DFT results

CuPt-ordered Ga₀.₅Al₀.₅As (R3m) / r2SCAN, with the LDA for the positron / perfect-crystal positron annihilation lifetime 236 ps